Within r2SCAN, Ag2InAlSeS3 (P1) (remark: without LO-TO splitting) is found to have a top zone-centre optical mode of 426 1/cm.
Measurements on unstrained InPb (phase not stated) find a band gap of 0 eV (a metal, no gap). Within AM05, InPb (P4/mmm) (on the lattice of InSn) is found to have a computed band-gap energy of 0.0 eV.
Mn4CoPd (P4/mmm) was studied in r2SCAN (remark: doubtful: it relaxed to a cell whose proportions differ from the given one's by over 8%), where its DOS within ~0.2 eV of E_F equals 0.613 states/eV per atom, its spin polarisation near the Fermi level equals -47.62 % and its maximum local spin moment equals 4.197 μB.
Within r2SCAN, In2PbI6 (R3) is found to have a ⟨ε_∞⟩ of 5.308 and a directionally averaged long-wavelength refractive index of 2.304.
ScGa2AlN4 (P3m1) (biaxially strained by -3% in the (0001) plane) was studied in r2SCAN, where its computed band-gap energy equals 2.8 eV.
RuPdNi2Si8 (P4/mmm) was studied in PET-OMat-S (machine-learned potential), where its volume equals 14 Å³/atom.
Experimentally, PbZrO3 (orthorhombic (I), Pbam) has a bulk modulus of 154 GPa (K0' fixed at 4, Birch-Murnaghan fit, X-ray diffraction). lead zirconium oxide (R3c) was studied in PET-OMAD-S (machine-learned potential), where its bulk modulus B equals 111 GPa.
Within PBEsol, La2Pt2Cd (C2/m) is found to have a volume of 23 Å³/atom.